Calculated properties

Calculations on a C atom (in C6H18N3O3Zr; bonded to 3 H and N; one of 5 alike) of the adsorbed product of the step O-Zr(NMe2)3* + O3 → O-Zr(NMe2)2(NMeCH2-OOOH)* (earlier: Zr(NMe2)4 binds at O-H and loses NMe2 as HNMe2) on hydroxylated (-111) surface of monoclinic ZrO2 with 4.5 bridging OH groups per nm² (θ = 0.75 nm⁻²) with HSE06 ΔSCF on r²SCAN+rVV10 geometries (remark: not checked against measurements; the product may have lower forms) yield a C 1s BE shift relative to the average over 8 C atoms with 3 H and one N neighbor in free Zr(NMe2)4 molecules of -0.43 eV. With PBEsol ΔSCF on r²SCAN+rVV10 geometries, we obtain for a C atom (in C6H5CoO; bonded to H, 2 C and Co, and to Cu of the surface; one of 2 alike) of the adsorbed product of the step CoCp(CO)2 → Co(C5H5)(CO)* + CO* on uncovered (110) face of copper (θ = 0.93 nm⁻²) (remark: not checked against measurements; the product may have lower forms) a core-level C 1s binding-energy shift (relative to C bonded to H, 2 C and Co in gaseous CoCp(CO)2, after adding the adsorbate-free surface's work function) of -1.74 eV. With PBEsol ΔSCF on r²SCAN+rVV10 geometries, we obtain for a C atom (in C8H21N2Sn; bonded to 3 H and N; one of 4 alike) of the adsorbed product of the step O-H* + Sn(tBu)(NMe2)3 → O-Sn(tBu)(NMe2)2* + HNMe2 on hydroxyl-covered wurtzite-type ZnO(0001) bearing 5.6 bridge-bonded OH groups per square nanometer (θ = 0.92 nm⁻²) (remark: not checked against measurements; the slab has an unscreened polarization field; the product may have lower forms) a core-level C 1s binding-energy shift (relative to C bonded to 3 H and N in gaseous Sn(tBu)(NMe2)3) of -2.34 eV. Calculations on a C atom (bonded to H, 2 C and Hf, and to Ru of the surface) of intact adsorbed Hf(MeCp)2Me(OMe) on uncovered (0001) face of ruthenium (θ = 0.63 nm⁻²) with r²SCAN ΔSCF on r²SCAN+rVV10 geometries (remark: not checked against measurements; partly dissociated, with a bond stretched by over 18%; at best metastable, as a reacted form is lower) yield a core-level C 1s binding-energy shift (relative to C bonded to H, 2 C and Hf in gaseous Hf(MeCp)2Me(OMe), a mean over 4 such atoms, after adding the adsorbate-free surface's work function) of -0.17 eV, an initial-state part of the C 1s shift (relative to C bonded to H, 2 C and Hf in gaseous Hf(MeCp)2Me(OMe), a mean over 4 such atoms, after adding the adsorbate-free surface's work function) of 2.06 eV and a final-state (screening) part of the C 1s shift (relative to C bonded to H, 2 C and Hf in gaseous Hf(MeCp)2Me(OMe), a mean over 4 such atoms, after adding the adsorbate-free surface's work function) of -2.23 eV. With PBEsol ΔSCF on r²SCAN+rVV10 geometries, we obtain for a C atom (in C3H10NSi; bonded to 3 H and Si; one of 3 alike) of reacted SiMe3(NHSiMe3) (split into C3H9Si (on O) and C3H10NSi (on Hf)) on clean monoclinic HfO2(-111) surface (θ = 0.76 nm⁻²) (remark: not checked against measurements; other products may be lower) a core-level C 1s binding-energy shift (relative to C bonded to 3 H and Si in gaseous SiMe3(NHSiMe3)) of -0.44 eV. With HSE06 ΔSCF on r²SCAN+rVV10 geometries, we obtain for a C atom (in a molecule with no bond to the surface; bonded to H, C and N; one of 2 alike) of intact adsorbed imidazole on SiO2 (amorphous, 4.1 surface OH per nm²) (θ = 0.69 nm⁻²) (remark: not checked against measurements; one small patch, and a learned potential made the glass; the surface is metastable, as it has a lower form) a core-level C 1s binding-energy shift (relative to C bonded to H, C and N in gaseous imidazole, a mean over 2 such atoms) of -0.29 eV. With PBEsol ΔSCF on r²SCAN+rVV10 geometries, we obtain for a C atom (in C4H13N2Si; bonded to 3 H and N; one of 4 alike) of the adsorbed product of the step O-H* + SiH(NMe2)3 → O-SiH(NMe2)2* + HNMe2 on Ge(100)-(2×1) with every dimer capped by one OH and one H, the OH groups aligned on one side of the row (θ = 0.78 nm⁻²) (remark: not checked against measurements; the product may have lower forms) a C 1s BE shift relative to C coordinated to 3 H and one N in tris(dimethylamino)silane (TDMAS) vapor of -0.57 eV. With PBEsol ΔSCF on r²SCAN+rVV10 geometries, we obtain for a C atom (bonded to H and 2 C, and to Al of the surface; C-C 1.41 to 1.48 Å, C-surface Al 2.14 Å) of adsorbed Pt(MeCp)Me3 (with a ligand detached from its metal) on clean AlN(10-10) (θ = 1.08 nm⁻²) (remark: not checked against measurements; partly dissociated, with a bond stretched by over 18%) a core-level C 1s binding-energy shift (relative to C bonded to H, 2 C and Pt in gaseous Pt(MeCp)Me3, 1.41, 1.43 and 2.33 Å from its heavy neighbours) of -1.15 eV. Calculations on a C atom (bonded to 3 H and N; C-N 1.45 Å) of intact adsorbed HfCp(NMe2)3 on O-covered Mo(110) (0.50 ML, threefold sites, 2×1) (θ = 0.89 nm⁻²) with RPBE ΔSCF on r²SCAN+rVV10 geometries (remark: not checked against measurements; at best metastable, as a reacted form is lower; the hole is probably overscreened in this small cell) yield a ΔBE(C 1s) vs. C bonded to 3 H and N in HfCp(NMe2)3(g) (adsorbate-free surface work function added) of -0.61 eV. With PBEsol ΔSCF on r²SCAN+rVV10 geometries, we obtain for a C atom (in CH3; bonded to 3 H, and to 2 Rh of the surface) of the adsorbed product of the step AlMe3 → AlMe2* + Me* on uncovered (111) face of rhodium (θ = 1.01 nm⁻²) (remark: not checked against measurements; the product may have lower forms) a C 1s CLS (reference: C bonded to 3 H and Al in TMAl gas, WF of the adsorbate-free surface added) of -0.31 eV. With PBEsol ΔSCF on r²SCAN+rVV10 geometries, we obtain for a C atom (in C6H16NSi; bonded to 3 H and C; one of 4 alike) of reacted SiH3(NiPr2) (split into C6H16FNSi (with F from the slab, with no bond to the surface) and H (on Si)) on fluorine-passivated Si(100)-2×1 surface with a single F on every dimer atom (θ = 0.85 nm⁻²) (remark: not checked against measurements; other products may be lower) a ΔE_B(C 1s) relative to C coordinated by 3 H and one C in SiH3(NiPr2) gas of -0.25 eV. With r²SCAN ΔSCF, we obtain for C on O's site next to Ta on Hf's site in HfZrO4 (Pc) (polar orthorhombic phase, Hf and Zr in alternate (001) planes, charge +3, on the O site with 2 Hf at 2.04 to 2.13 Å and 1 Zr at 2.17 Å, atom: C with 2 O at 1.49 to 1.51 Å, 1 Ta at 2.04 Å and 1 Hf at 2.29 Å, part of the defect) (remark: such values missed their lab check) a C 1s core-level binding energy shift relative to substitutional C on the O site in charge state -2 of 5.97 eV, a C 1s initial-state CLS vs. C_O (q = -2) of 5.28 eV and a final-state screening term in ΔE_B(C 1s) relative to C_O(q = -2) of 0.69 eV.